Computed values

- HfRuTiN3 [Imm2]: revPBE (remark: doubtful: it includes the strain energy of another functional's geometry) formation energy -0.78 eV per atom
- SrCaRu2O6 [Imm2]: r2SCAN+rVV10 (remark: doubtful: it includes the strain energy of another functional's geometry) formation energy -2.12 eV per atom
- RuNi2Sn [Fm-3m]: PBEsol formation energy 0.06 eV per atom
- SnSiO4 [Fmmm]: PBE (remark: doubtful: it includes the strain energy of another functional's geometry) formation energy -1.97 eV per atom
- Zn6P3As [R-3m]: r2SCAN formation energy -0.06 eV per atom
- GeSi5C5Sn [P3m1]: TPSS (remark: doubtful: it includes the strain energy of another functional's geometry) formation energy 0.14 eV per atom
- MnFeNi6 [Pmm2]: PBEsol formation energy -0.05 eV per atom
- sodium monosilicide [Fm-3m]: vdW-DF-cx formation energy 0.87 eV per atom
- GaAl2NAs2 [P3m1]: PBE formation energy -0.28 eV per atom
- Cu2In2SeS3 [C2]: PBEsol formation energy -0.49 eV per atom
- GaAlN2 [Cm]: RPBE (remark: doubtful: it includes the strain energy of another functional's geometry) formation energy -0.71 eV per atom
- GeHf2N4 [Pm]: PBEsol (remark: doubtful: it includes the strain energy of another functional's geometry) formation energy -1.07 eV per atom